Computed values

[r2SCAN meta-GGA] MgZnO2 in space group Pmc2₁ doped to 2.6×10²¹ cm⁻³ with Ge on the Zn sublattice (12.5% of sites), ordered alloy, periodic array of neutral dopants, at the undoped r2SCAN lattice, site symmetry m (remark: not checked against measurements; the host is distorted throughout the cell; another form is close in energy, and other methods may prefer it): relative change in the a lattice constant if the cell were allowed to relax = -0.345 %, fractional change in lattice parameter b upon cell relaxation = 0.293 %, (c − c₀)/c₀ expected on cell optimisation = 1.352 %, relative change in lattice parameter per unit dopant concentration = 1.64 Å3, theoretical change in E_g due only to the lattice strain from the dopants = -0.067 eV